According to vdW-DF-C09, Ba2 O9 Sr1 Zr3 (space group Cmm2, orthorhombic) (remark: doubtful) has a cell volume per atom of 14.6 Å^3/atom.
At the HSE06 level, Hg1 Li2 S2 Se2 Si1 (space group Fmm2, orthorhombic) shows a theoretical smallest direct gap of 2.574 eV.
According to PET-MAD-S 1.6 (machine-learned potential), Cd1 Hf6 Si1 Zn4 (space group Cmmm, orthorhombic) has a ΔHf of -0.24 eV per atom.
At the PBEsol level, Ag2 Au1 Sb4 (space group C2/m, monoclinic) (+0.5% equibiaxial strain in (001)) shows a density of states N(E) averaged over approximately EF ± 0.2 eV of 0.471 states/eV per atom, a total energy per atom referenced to zero strain of 0.215 meV atom⁻¹ and an average in-plane normal stress (+ tensile, − compressive) of 0.412 GPa.
At the MS-PBEl level, 1T-VTe2 (space group P-3m1) (spins ferromagnetic) (remark: doubtful: it includes the strain energy of another functional's geometry) shows a ΔHf of -0.36 eV per atom.
According to r2SCAN, As4 H4 In4 K1 Rb3 (space group R3m, rhombohedral) (remark: doubtful) has a mh* (harmonic average over directions) of 0.191 m_0.
At the PBEsol level, BaPbTiSe4 (space group P21/m) shows a cell volume per atom of 28.9 Å^3/atom.
At the r2SCAN level, CaGaPb (space group P63/mmc) shows a cell volume per atom of 26.6 Å^3/atom.
According to HISS+SOC, Be2 Cd3 Se4 Te1 (space group R3m, rhombohedral) has a theoretical energy gap of 0.92 eV.
According to vdW-DF-C09, ordered Ga₀.₂Al₀.₈Sb (space group I-4m2, tetragonal) has a mh* (harmonic average over directions) of 0.150 m_0.
According to LAK, Hg2 Mg1 S3 (space group Cm, monoclinic) (atomic ordering with Cm symmetry) has a mh* (harmonic average over directions) of 0.334 m_0.
At the RPA@PBEsol level, TaPtCoZn (space group F-43m) (remark: not the ground state; doubtful: it includes the strain energy of another functional's geometry) shows a ΔHf of -0.35 eV per atom.
At the mTASK level, C₅H₁₂Cl₂N₄OZn (space group P-1, triclinic) (P = 3 GPa) (remark: doubtful) shows a mh* (harmonic average over directions) of 5.295 m_0.
At the SCAN level, C₄H₈N₂O₃ (space group P2₁, monoclinic) (P = 2 GPa) shows a theoretical smallest direct gap of 4.948 eV.
At the Hartree-Fock level, As1 Ga6 Sb5 (space group R3, rhombohedral) shows a theoretical energy gap of 5.68 eV.
At the r2SCAN level, Ti2InTe4 (space group P2/m) shows a cell volume per atom of 31.0 Å^3/atom.
According to PBEsol, Cs1 F6 Re1 (space group R-3, rhombohedral) has a max. atomic spin moment ms of 1.523 μ_B.
At the PBEsol level, C6 Mn23 (space group Fm-3m, cubic) (remark: doubtful) shows a density of states N(E) averaged over approximately EF ± 0.4 eV of 1.107 states/eV per atom, a degree of spin polarisation around EF of 7.10 % and a max. atomic spin moment ms of 1.833 μ_B.
At the r2SCAN level, Cd1 Hg2 Mg1 S4 (space group Pmm2, orthorhombic) (in the MgCdHg₂Se₄ lattice) shows a K0 of 31 GPa.
At the MS0 level, Mo1 Ti1 V2 (space group Fm-3m, cubic) shows a theoretical energy gap of 0.00 eV.
According to BEEF-vdW, Ag1 Al1 Te4 Zr1 (space group I-4, tetragonal) has an effective mass of electrons of 0.66 m_0.
At the r2SCAN level, TiCo5 (space group F-43m) (+2.25% biaxial strain in the (001) plane) (remark: doubtful) shows a net magnetization of 1.27 Bohr magnetons per atom.
At the r2SCAN level, Bi2 Cs2 Pt1 (space group Cmcm, orthorhombic) (in the Cs₂PtSb₂ lattice) shows a Debye temperature (elastic) of 96.53 K.
According to PET-OMat-S (machine-learned potential), Au1 Cu2 In2 Ni1 Zr2 (space group P-4m2, tetragonal) has a lowest ω_opt(Γ) (< 0 if imaginary) of 47.19 cm^-1.